Computed values

[r2SCAN meta-GGA] GeO2/Ge(001) interface with a nearby oxygen vacancy, at a depth of 4.1 Å in amorphous GeO2 from interface 1, 2-fold coordinated by Ge (remark: one site in one model; shallow levels aren't counted): stable charge across the gap of Ge = 0.00 e
[r2SCAN meta-GGA] interstitial H near the interface of pseudomorphic Ge on Si(001), d = 7.3 Å into Ge from interface 1, 2-fold Ge coordination for q = +1, 1-fold for q = -1 (remark: one site in one model; shallow levels aren't counted): stable charge across the gap of Ge = -1 e
[TASK] an O vacancy near the interface of HfO2 on Ge(001), 2.3 Å into the amorphous HfO2 from interface 2, the lower (001) face of Ge against HfO2, at a site bonded to 3 Hf (remark: one site in one model; shallow levels aren't counted; a lower structure may be missing): stable charge across the gap of Ge = 2 e
[r2SCAN meta-GGA] V_O carrying 2 extra F atoms near the Al2O3/Ge(001) heterointerface, depth 0.4 Å into a-Al2O3 above interface 1, the upper Ge(001) face (remark: one site in one model; shallow levels aren't counted): stable charge across the gap of Ge = 0.00 e